{"formula": "alpha-GeSe", "case": "interstitial Cr", "xc": "HSE06", "remark": "a lower state may be missing; a further charge may be stable; this method missed its lab check", "highest stable charge [e]": 2, "lowest stable charge [e]": 0.00}
{"formula": "Sc segregated at the Σ5 (310)[001] symmetric tilt grain boundary in bcc Mo", "case": "solute at its minimum-energy site, area per solute 0.78 nm²", "xc": "r²SCAN", "shortest Sc-Mo distance from the solute [Å]": 2.70, "Bader charge of the Sc solute [e]": 1.38, "Voronoi volume of the Sc solute [Å³]": 18.4}
{"formula": "bare Ir(111) surface", "case": "surface Ir atom (bonded to 9 Ir, and to B of the adsorbate; 0.1 Å above the adsorbate-free surface's top heavy atom) beside intact adsorbed BCl3, coverage = 0.98/nm2", "xc": "r2SCAN on r2SCAN+rVV10 geometries", "remark": "at best metastable, as a reacted form is lower", "Bader charge of Ir (ground state) [e]": -0.19, "Bader charge of Ir (with the core hole, counting its charge) [e]": -0.36}
{"formula": "the (212) twin boundary in monoclinic HfO2", "xc": "r²SCAN", "remark": "not checked against measurements", "grain boundary energy [J/m²]": 1.548, "excess volume per area [Å]": 0.44}
{"formula": "polar orthorhombic (Pca21) Hf0.5Zr0.5O2 with Ta on 6.25% of the cation sites and N on 3.12% of the anion sites", "case": "stress-free, one quasi-random Hf15Zr15Ta2O62N2 cell", "xc": "r2SCAN+rVV10", "density [g/cm³]": 8.437, "effective polar phonon frequency [cm-1]": 311}
{"formula": "gas-phase ion-pair formation e⁻ + Hf(tBu)Cl3 → Hf(tBu)Cl2⁺ (rearranged) + Cl⁻ + e⁻", "xc": "r2SCAN-D4//ωB97X-D3(BJ)", "remark": "not checked against measurements", "thermochemical threshold energy at 0 K [eV]": 8.32}
{"formula": "hydrogen-passivated Si0.5Ge0.5(100)-2×1 surface with a single H bonded to every dimer atom", "case": "etch step (*GeH)(*Si)2SiH + HCl(g) → (*GeH)(*Si)SiHCl + *SiH (HCl breaking the Si-Si back bond), reactant geometry at Si: r(Si–H) = 1.49, r(Si–Si) = 2.35 and 2.36, r(Si–Ge) = 2.46 Å, scissile bond 2.36 Å, A_cell = 1.22 nm²", "xc": "HSE06-D3(BJ)//r2SCAN+rVV10", "remark": "its k-points omit Γ, so the gap may be too wide; one random arrangement of the alloy", "calculated gap of the thin slab with its surface states (before the step) [eV]": 2.07, "highest occupied level of the slab (before the step, relative to vacuum) [eV]": -5.27, "lowest unoccupied level of the slab (before the step, relative to vacuum) [eV]": -3.20, "calculated gap of the thin slab with its surface states (at the transition state) [eV]": 2.05, "calculated gap of the thin slab with its surface states (with the products adsorbed) [eV]": 2.16}
{"formula": "the gas-phase insertion TiF4 + SiCl2 → Ti(SiCl2F)F3", "xc": "transition-state theory with Eckart tunneling on ωB97M-V//ωB97X-D3(BJ)", "remark": "this method missed its lab check on rates; a lower saddle may exist; may be far slower at low pressure", "log10 of the rate constant in cm³ molecule⁻¹ s⁻¹ (100 °C, high-pressure limit)": -15.2, "log10 of the rate constant in cm³ molecule⁻¹ s⁻¹ (200 °C, high-pressure limit)": -15.0, "log10 of the rate constant in cm³ molecule⁻¹ s⁻¹ (300 °C, high-pressure limit)": -14.8, "log10 of the rate constant in cm³ molecule⁻¹ s⁻¹ (400 °C, high-pressure limit)": -14.7}